G₀W₀@r2SCAN predicts that ZrIn intermetallic (P4/mmm, #123) has a lifetime of electrons at 2 eV by G0W0 of 6.3 fs, an inelastic mean free path of electrons at 2 eV by G0W0 of 3.6 nm, an inelastic mean free path of electrons at 5 eV by G0W0 of 1.0 nm, a lifetime of holes at 2 eV by G0W0 of 5.4 fs and an inelastic mean free path of holes at 2 eV by G0W0 of 2.9 nm.
G₀W₀@r2SCAN predicts that Hf4NbN4 (I4/m) has a lifetime of electrons at 2 eV by G0W0 of 8.9 fs, an inelastic mean free path of electrons at 2 eV by G0W0 of 4.6 nm, an inelastic mean free path of electrons at 5 eV by G0W0 of 0.7 nm, a lifetime of holes at 2 eV by G0W0 of 4.5 fs and an inelastic mean free path of holes at 2 eV by G0W0 of 2.2 nm.
G₀W₀@r2SCAN gives CaPt3Ge (P4mm) a lifetime of electrons at 2 eV by G0W0 of 9.0 fs, an inelastic mean free path of electrons at 2 eV by G0W0 of 5.5 nm, an inelastic mean free path of electrons at 5 eV by G0W0 of 1.2 nm, a lifetime of holes at 2 eV by G0W0 of 11.6 fs and an inelastic mean free path of holes at 2 eV by G0W0 of 2.0 nm.
G₀W₀@r2SCAN predicts that scandium rhodium carbide (Sc3RhC4) (C2/m, #12) has a lifetime of electrons at 2 eV by G0W0 of 6.7 fs, an inelastic mean free path of electrons at 2 eV by G0W0 of 1.88 nm, an inelastic mean free path of electrons at 5 eV by G0W0 of 0.4 nm, a lifetime of holes at 2 eV by G0W0 of 5.5 fs and an inelastic mean free path of holes at 2 eV by G0W0 of 1.9 nm.
G₀W₀@r2SCAN predicts that Ta2Pd intermetallic (Fmmm, #69) has a lifetime of electrons at 2 eV by G0W0 of 7.8 fs, an inelastic mean free path of electrons at 2 eV by G0W0 of 5.0 nm, an inelastic mean free path of electrons at 5 eV by G0W0 of 0.9 nm, a lifetime of holes at 2 eV by G0W0 of 5.5 fs and an inelastic mean free path of holes at 2 eV by G0W0 of 1.7 nm.
G₀W₀@r2SCAN gives Y4PdZn intermetallic (F-43m, #216) a lifetime of electrons at 2 eV by G0W0 of 3.55 fs, an inelastic mean free path of electrons at 2 eV by G0W0 of 0.4 nm, an inelastic mean free path of electrons at 5 eV by G0W0 of 0.1 nm, a lifetime of holes at 2 eV by G0W0 of 2.0 fs and an inelastic mean free path of holes at 2 eV by G0W0 of 0.5 nm.
G₀W₀@r2SCAN predicts that TaRu4Ga3 intermetallic (I4/mmm, #139) has a lifetime of electrons at 2 eV by G0W0 of 11.4 fs, an inelastic mean free path of electrons at 2 eV by G0W0 of 2.8 nm, an inelastic mean free path of electrons at 5 eV by G0W0 of 1.9 nm, a lifetime of holes at 2 eV by G0W0 of 4.7 fs and an inelastic mean free path of holes at 2 eV by G0W0 of 1.1 nm.
G₀W₀@r2SCAN gives LiSrAg2 (P63/mmc) a lifetime of electrons at 2 eV by G0W0 of 3.5 fs, an inelastic mean free path of electrons at 2 eV by G0W0 of 1.7 nm, an inelastic mean free path of electrons at 5 eV by G0W0 of 0.48 nm, a lifetime of holes at 2 eV by G0W0 of 4.1 fs and an inelastic mean free path of holes at 2 eV by G0W0 of 2.8 nm.
G₀W₀@r2SCAN gives D03 TaW3 a lifetime of electrons at 2 eV by G0W0 of 20.9 fs, an inelastic mean free path of electrons at 2 eV by G0W0 of 16.8 nm, an inelastic mean free path of electrons at 5 eV by G0W0 of 1.3 nm, a lifetime of holes at 2 eV by G0W0 of 10.1 fs and an inelastic mean free path of holes at 2 eV by G0W0 of 4.4 nm.
G₀W₀@r2SCAN predicts that Ti5ZnGa3 intermetallic (P6_3/mcm, #193) has a lifetime of electrons at 2 eV by G0W0 of 3.7 fs, an inelastic mean free path of electrons at 2 eV by G0W0 of 0.4 nm, an inelastic mean free path of electrons at 5 eV by G0W0 of 0.3 nm, a lifetime of holes at 2 eV by G0W0 of 3.3 fs and an inelastic mean free path of holes at 2 eV by G0W0 of 0.9 nm.
G₀W₀@r2SCAN gives BaCuAs (P63/mmc) a lifetime of electrons at 2 eV by G0W0 of 8.3 fs, an inelastic mean free path of electrons at 2 eV by G0W0 of 4.1 nm, an inelastic mean free path of electrons at 5 eV by G0W0 of 1.6 nm, a lifetime of holes at 2 eV by G0W0 of 8.5 fs and an inelastic mean free path of holes at 2 eV by G0W0 of 2.8 nm.
G₀W₀@r2SCAN gives MgV4W5 intermetallic (P4/mmm, #123) a lifetime of electrons at 2 eV by G0W0 of 8.5 fs, an inelastic mean free path of electrons at 2 eV by G0W0 of 2.5 nm, an inelastic mean free path of electrons at 5 eV by G0W0 of 0.6 nm, a lifetime of holes at 2 eV by G0W0 of 4.1 fs and an inelastic mean free path of holes at 2 eV by G0W0 of 0.94 nm.
G₀W₀@r2SCAN gives zirconium vanadium silicide (ZrVSi) (P4/nmm, #129) a lifetime of electrons at 2 eV by G0W0 of 6.5 fs, an inelastic mean free path of electrons at 2 eV by G0W0 of 1.6 nm, an inelastic mean free path of electrons at 5 eV by G0W0 of 0.5 nm, a lifetime of holes at 2 eV by G0W0 of 5.9 fs and an inelastic mean free path of holes at 2 eV by G0W0 of 1.3 nm.
G₀W₀@r2SCAN predicts that ε-titanium(II) oxide has a lifetime of electrons at 2 eV by G0W0 of 5.16 fs, an inelastic mean free path of electrons at 2 eV by G0W0 of 0.7 nm, an inelastic mean free path of electrons at 5 eV by G0W0 of 0.4 nm, a lifetime of holes at 2 eV by G0W0 of 8.2 fs and an inelastic mean free path of holes at 2 eV by G0W0 of 1.8 nm.
G₀W₀@r2SCAN gives scandium indium sulfide (Sc2InS) (P6_3/mmc, #194) (start: r²SCAN) a lifetime of electrons at 2 eV by G0W0 of 4.36 fs, an inelastic mean free path of electrons at 2 eV by G0W0 of 1.2 nm, a lifetime of holes at 2 eV by G0W0 of 3.6 fs, an inelastic mean free path of holes at 2 eV by G0W0 of 1.7 nm and an inelastic mean free path of electrons at 5 eV by G0W0 of 0.5 nm.
G₀W₀@r2SCAN gives Sc2Pt (Pnma) a lifetime of electrons at 2 eV by G0W0 of 3.6 fs, an inelastic mean free path of electrons at 2 eV by G0W0 of 0.5 nm, an inelastic mean free path of electrons at 5 eV by G0W0 of 0.2 nm, a lifetime of holes at 2 eV by G0W0 of 1.9 fs and an inelastic mean free path of holes at 2 eV by G0W0 of 0.7 nm.
G₀W₀@r2SCAN predicts that Sc2OsAu (Fm-3m) has a lifetime of electrons at 2 eV by G0W0 of 8.5 fs, an inelastic mean free path of electrons at 2 eV by G0W0 of 2.5 nm, an inelastic mean free path of electrons at 5 eV by G0W0 of 0.7 nm, a lifetime of holes at 2 eV by G0W0 of 9.4 fs and an inelastic mean free path of holes at 2 eV by G0W0 of 2.1 nm.
G₀W₀@r2SCAN gives rock-salt tantalum(IV) carbide (Fm-3m, #225) a lifetime of electrons at 2 eV by G0W0 of 11.9 fs, an inelastic mean free path of electrons at 2 eV by G0W0 of 10.6 nm, an inelastic mean free path of electrons at 5 eV by G0W0 of 2.2 nm, a lifetime of holes at 2 eV by G0W0 of 14.6 fs and an inelastic mean free path of holes at 2 eV by G0W0 of 9.4 nm.
G₀W₀@r2SCAN predicts that D019 trititanium aluminide has a lifetime of electrons at 2 eV by G0W0 of 3.85 fs, an inelastic mean free path of electrons at 2 eV by G0W0 of 0.9 nm, an inelastic mean free path of electrons at 5 eV by G0W0 of 0.3 nm, a lifetime of holes at 2 eV by G0W0 of 2.6 fs and an inelastic mean free path of holes at 2 eV by G0W0 of 0.6 nm.
G₀W₀@r2SCAN gives tantalum tungsten boride (TaWB2) (Amm2, #38) a lifetime of electrons at 2 eV by G0W0 of 10.8 fs, an inelastic mean free path of electrons at 2 eV by G0W0 of 6.3 nm, an inelastic mean free path of electrons at 5 eV by G0W0 of 1.8 nm, a lifetime of holes at 2 eV by G0W0 of 13.0 fs and an inelastic mean free path of holes at 2 eV by G0W0 of 7.4 nm.
G₀W₀@r2SCAN predicts that BaZnSi (P63/mmc) has a lifetime of electrons at 2 eV by G0W0 of 4.2 fs, an inelastic mean free path of electrons at 2 eV by G0W0 of 2.4 nm, an inelastic mean free path of electrons at 5 eV by G0W0 of 1.2 nm, a lifetime of holes at 2 eV by G0W0 of 2.7 fs and an inelastic mean free path of holes at 2 eV by G0W0 of 1.4 nm.
G₀W₀@r2SCAN predicts that yttrium iridium silicide (Y5Ir4Si10) (P4/mbm, #127) has a lifetime of electrons at 2 eV by G0W0 of 11.2 fs, an inelastic mean free path of electrons at 2 eV by G0W0 of 3.1 nm, an inelastic mean free path of electrons at 5 eV by G0W0 of 0.6 nm, a lifetime of holes at 2 eV by G0W0 of 6.5 fs and an inelastic mean free path of holes at 2 eV by G0W0 of 1.5 nm.
G₀W₀@r2SCAN gives nickel boride (Ni5B3) (I4/mcm, #140) a lifetime of electrons at 2 eV by G0W0 of 5.8 fs, an inelastic mean free path of electrons at 2 eV by G0W0 of 2.2 nm, an inelastic mean free path of electrons at 5 eV by G0W0 of 0.7 nm, a lifetime of holes at 2 eV by G0W0 of 3.2 fs and an inelastic mean free path of holes at 2 eV by G0W0 of 0.4 nm.
G₀W₀@r2SCAN predicts that niobium phosphide (Nb3P2) (Pnma, #62) has a lifetime of electrons at 2 eV by G0W0 of 6.6 fs, an inelastic mean free path of electrons at 2 eV by G0W0 of 1.7 nm, an inelastic mean free path of electrons at 5 eV by G0W0 of 0.5 nm, a lifetime of holes at 2 eV by G0W0 of 7.5 fs and an inelastic mean free path of holes at 2 eV by G0W0 of 1.21 nm.